YAgOSe (P4/nmm) was studied in r2SCAN meta-GGA, where its main component Vzz of the EFG tensor at Ag equals -1.86 ×10²¹ V/m², its asymmetry parameter η of the Ag EFG tensor equals 0.00, its main component Vzz of the EFG tensor at Y equals 8.75 ×10²¹ V/m², its asymmetry parameter η of the Y EFG tensor equals 0.00, its main component Vzz of the EFG tensor at O equals 0.41 ×10²¹ V/m² and its asymmetry parameter η of the O EFG tensor equals 0.00. Within r2SCAN meta-GGA, LaSc₂Ag₂Sn₂ (R3̄m) is found to have a main component Vzz of the EFG tensor at La of -1.19 ×10²¹ V/m², an asymmetry parameter η of the La EFG tensor of 0.00, an absolute value of eQV_zz/h at the lanthanum nucleus of 5.91 MHz, a maximum lanthanum nuclear quadrupole resonance (NQR) frequency of 1.27 MHz, a main component Vzz of the EFG tensor at Sc of 0.52 ×10²¹ V/m² and an asymmetry parameter η of the Sc EFG tensor of 0.00. Au₂SCl₂ (P1̄) was studied in r2SCAN+rVV10, where its main component Vzz of the EFG tensor at S equals 10.7 ×10²¹ V/m², its asymmetry parameter η of the S EFG tensor equals 0.57, its absolute value of eQV_zz/h at the sulfur nucleus equals 18.0 MHz and its maximum sulfur nuclear quadrupole resonance (NQR) frequency equals 9.47 MHz. Within r2SCAN meta-GGA, In₉Ga₂Sn (P4/mmm) is found to have a main component Vzz of the EFG tensor at Ga of 1.12 ×10²¹ V/m², an asymmetry parameter η of the Ga EFG tensor of 0.10, an absolute value of eQV_zz/h at the gallium nucleus of 4.62 MHz, a maximum gallium nuclear quadrupole resonance (NQR) frequency of 2.31 MHz, a main component Vzz of the EFG tensor at Sn of 5.82 ×10²¹ V/m² and an asymmetry parameter η of the Sn EFG tensor of 0.02. Within r2SCAN meta-GGA, TaMn2 (Fd-3m) is found to have a main component Vzz of the EFG tensor at Ta of 1.77 ×10²¹ V/m², an asymmetry parameter η of the Ta EFG tensor of 0.00, an absolute value of eQV_zz/h at the tantalum nucleus of 135 MHz, a maximum tantalum nuclear quadrupole resonance (NQR) frequency of 29.0 MHz, a main component Vzz of the EFG tensor at Mn of -1.52 ×10²¹ V/m² and an asymmetry parameter η of the Mn EFG tensor of 0.36. Within r2SCAN+rVV10, RbYSeS (P6₃mc) is found to have a main component Vzz of the EFG tensor at Rb of -6.64 ×10²¹ V/m², an asymmetry parameter η of the Rb EFG tensor of 0.00, an absolute value of eQV_zz/h at the rubidium nucleus of 21.4 MHz, a maximum rubidium nuclear quadrupole resonance (NQR) frequency of 10.7 MHz, a main component Vzz of the EFG tensor at Y of 1.77 ×10²¹ V/m² and an asymmetry parameter η of the Y EFG tensor of 0.00. La₂Ni₅B₄ (C2/m) was studied in r2SCAN meta-GGA, where its main component Vzz of the EFG tensor at La equals -6.87 ×10²¹ V/m², its asymmetry parameter η of the La EFG tensor equals 0.71, its absolute value of eQV_zz/h at the lanthanum nucleus equals 34.2 MHz and its maximum lanthanum nuclear quadrupole resonance (NQR) frequency equals 6.93 MHz. Within r2SCAN+rVV10, TlCu₃Te₃ (R3̄) is found to have a main component Vzz of the EFG tensor at Tl of -9.45 ×10²¹ V/m², an asymmetry parameter η of the Tl EFG tensor of 0.00, a main component Vzz of the EFG tensor at Cu of 1.35 ×10²¹ V/m², an asymmetry parameter η of the Cu EFG tensor of 0.67, an absolute value of eQV_zz/h at the copper nucleus of 7.18 MHz and a maximum copper nuclear quadrupole resonance (NQR) frequency of 3.85 MHz. Within r2SCAN meta-GGA, WNiRhIr (I4̄m2) is found to have a main component Vzz of the EFG tensor at Rh of 2.19 ×10²¹ V/m² and an asymmetry parameter η of the Rh EFG tensor of 0.00. Y2Ti2O5Te2 (I4/mmm) was studied in r2SCAN+rVV10, where its main component Vzz of the EFG tensor at Te equals 6.91 ×10²¹ V/m² and its asymmetry parameter η of the Te EFG tensor equals 0.00. CsCaICl₂ (P4/mmm) was studied in r2SCAN+rVV10, where its main component Vzz of the EFG tensor at Cl equals 3.82 ×10²¹ V/m², its asymmetry parameter η of the Cl EFG tensor equals 0.41, its absolute value of eQV_zz/h at the chlorine nucleus equals 7.54 MHz and its maximum chlorine nuclear quadrupole resonance (NQR) frequency equals 3.87 MHz. Within r2SCAN+U+rVV10, Tl₂SrFeCl₆ (P2₁/c) is found to have a main component Vzz of the EFG tensor at Fe of 20.1 ×10²¹ V/m² and an asymmetry parameter η of the Fe EFG tensor of 0.04. Within r2SCAN meta-GGA, La₃As₅O₁₂ (I4̄3m) is found to have a main component Vzz of the EFG tensor at La of -22.6 ×10²¹ V/m², an asymmetry parameter η of the La EFG tensor of 0.00, an absolute value of eQV_zz/h at the lanthanum nucleus of 112 MHz and a maximum lanthanum nuclear quadrupole resonance (NQR) frequency of 24.1 MHz. Within r2SCAN meta-GGA, ZrFe₄Cu (F4̄3m) is found to have a main component Vzz of the EFG tensor at Zr of 0.00 ×10²¹ V/m², a main component Vzz of the EFG tensor at Fe of -7.10 ×10²¹ V/m², an asymmetry parameter η of the Fe EFG tensor of 0.00 and a main component Vzz of the EFG tensor at Cu of 0.00 ×10²¹ V/m². Within r2SCAN+rVV10, Ba₃Zn₂Bi₄ (C2/m) is found to have a main component Vzz of the EFG tensor at Zn of -0.72 ×10²¹ V/m², an asymmetry parameter η of the Zn EFG tensor of 0.35, an absolute value of eQV_zz/h at the zinc nucleus of 2.11 MHz and a maximum zinc nuclear quadrupole resonance (NQR) frequency of 0.619 MHz. Within r2SCAN meta-GGA, SrRuZnP (P4/nmm) is found to have a main component Vzz of the EFG tensor at P of -1.78 ×10²¹ V/m² and an asymmetry parameter η of the P EFG tensor of 0.00. TiNbIn (C2/m) was studied in r2SCAN meta-GGA, where its main component Vzz of the EFG tensor at Ti equals 1.12 ×10²¹ V/m², its asymmetry parameter η of the Ti EFG tensor equals 0.73, its absolute value of eQV_zz/h at the titanium nucleus equals 6.68 MHz, its maximum titanium nuclear quadrupole resonance (NQR) frequency equals 1.35 MHz, its main component Vzz of the EFG tensor at Nb equals 8.91 ×10²¹ V/m² and its asymmetry parameter η of the Nb EFG tensor equals 0.04. Within r2SCAN+rVV10, Rb₂MnCrS₄ (Fddd) is found to have a main component Vzz of the EFG tensor at S of -3.57 ×10²¹ V/m², an asymmetry parameter η of the S EFG tensor of 0.85, an absolute value of eQV_zz/h at the sulfur nucleus of 5.98 MHz and a maximum sulfur nuclear quadrupole resonance (NQR) frequency of 3.34 MHz. Within r2SCAN meta-GGA, TlCuSc2S4 (Cmcm) is found to have a main component Vzz of the EFG tensor at Tl of 7.21 ×10²¹ V/m², an asymmetry parameter η of the Tl EFG tensor of 0.55, a main component Vzz of the EFG tensor at Cu of -2.43 ×10²¹ V/m², an asymmetry parameter η of the Cu EFG tensor of 0.74, an absolute value of eQV_zz/h at the copper nucleus of 12.9 MHz and a maximum copper nuclear quadrupole resonance (NQR) frequency of 7.01 MHz. Within r2SCAN meta-GGA, KNa2SnF8 (P2/m) is found to have a main component Vzz of the EFG tensor at K of -2.05 ×10²¹ V/m², an asymmetry parameter η of the K EFG tensor of 0.49, an absolute value of eQV_zz/h at the potassium nucleus of 2.99 MHz, a maximum potassium nuclear quadrupole resonance (NQR) frequency of 1.56 MHz, a main component Vzz of the EFG tensor at Na of 1.05 ×10²¹ V/m² and an asymmetry parameter η of the Na EFG tensor of 0.14. Ba3YB9O18 (P63/m) was studied in r2SCAN meta-GGA, where its main component Vzz of the EFG tensor at Y equals -6.05 ×10²¹ V/m² and its asymmetry parameter η of the Y EFG tensor equals 0.00. Within r2SCAN+rVV10, Rb₂TlBiBr₆ (P2₁/c) is found to have a main component Vzz of the EFG tensor at Rb of -1.82 ×10²¹ V/m², an asymmetry parameter η of the Rb EFG tensor of 0.61, an absolute value of eQV_zz/h at the rubidium nucleus of 5.89 MHz, a maximum rubidium nuclear quadrupole resonance (NQR) frequency of 3.12 MHz, a main component Vzz of the EFG tensor at Tl of 3.85 ×10²¹ V/m² and an asymmetry parameter η of the Tl EFG tensor of 0.45. Within r2SCAN meta-GGA, YZr₂Zn₃ (P4/mmm) is found to have a main component Vzz of the EFG tensor at Y of -5.14 ×10²¹ V/m², an asymmetry parameter η of the Y EFG tensor of 0.00, a main component Vzz of the EFG tensor at Zr of 2.21 ×10²¹ V/m², an asymmetry parameter η of the Zr EFG tensor of 0.00, an absolute value of eQV_zz/h at the zirconium nucleus of 9.41 MHz and a maximum zirconium nuclear quadrupole resonance (NQR) frequency of 2.82 MHz. Within r2SCAN meta-GGA, SrCaAu2Zn2 (P-3m1) is found to have a main component Vzz of the EFG tensor at Sr of -4.34 ×10²¹ V/m², an asymmetry parameter η of the Sr EFG tensor of 0.00, an absolute value of eQV_zz/h at the strontium nucleus of 32.0 MHz, a maximum strontium nuclear quadrupole resonance (NQR) frequency of 5.33 MHz, a main component Vzz of the EFG tensor at Ca of -0.68 ×10²¹ V/m² and an asymmetry parameter η of the Ca EFG tensor of 0.00.